DFT results

We ran r2SCAN meta-GGA on Cs2Pd3Te4 (Fmmm) and found that its ε_elec from r2SCAN is 8.43.